r2SCAN run on Al3 Th2 Ti1 (space group #166), (21-31) facet finished: work function = 3.44 eV
r2SCAN run on Ge2Te3 (space group C2) finished: density = 4.88 g/cm³, energy above competing phases = 4 meV/atom, cohesive energy = 2.97 eV/atom
DD-RSH-CAM with spin-orbit coupling run on B1 Br1 N2 Sr2 (space group #166) finished: calculated band gap = 4.85 eV
r2SCAN+rVV10 run on I1 Sb2 Te1 (space group #166) finished: bulk modulus = 23 GPa